DFT results

When Mo-on-Al substitutional defect near the amorphous Al2O3/amorphous InGaZnO4 heterointerface (d = 0.6 Å from interface 2 into a-Al2O3, local coordination 4 × O) is calculated with r²SCAN (remark: one site in one model; shallow levels aren't counted; includes a wider rearrangement of the stack), the stable charge state q for any E_F in the a-InGaZnO4 gap is 3 e.
We ran TASK on defect complex of C_O and F near the interface of amorphous HfO2 on amorphous InGaZnO4 (depth in a-InGaZnO4 = 6.1 Å, relative to interface 1) (remark: one site in one model; shallow levels aren't counted; includes a wider rearrangement of the stack) and found that its stable charge state q for any E_F in the a-InGaZnO4 gap is 5 e.